Simulation summary

ZrCa6O8 (Fm-3m, #225) by r2SCAN meta-GGA → energy above hull 16 meV/atom, cohesive energy 6.06 eV/atom, density 3.51 g/cm³
LuYO4 (Cm, #8), 600 K by r2SCAN meta-GGA → frequency below which heat is carried (50%) 77 cm-1, frequency below which heat is carried (90%) 194 cm-1
TiAs2O7 (P21/c), at 600 K by r2SCAN meta-GGA → cubic forces at classical thermal displacements percent of harmonic 21, four phonon percent of heat carrying phonons scattering 31, tunnelling percent of conductivity 49
Pt5Pd2Zr (I4/mmm, #139) by r2SCAN meta-GGA → resistivity rise at 300 K 0.35 % per K, resistivity at 77 K 4.9 μΩ cm, resistivity of 8nm wire along best of three axes at 300 K 38 μΩ cm, current weighted mean free path at 300 K 6.6 nm, Drude lifetime at 300 K 12 fs, electronic thermal conductivity by Wiedemann Franz at 300 K 28 W/(m K)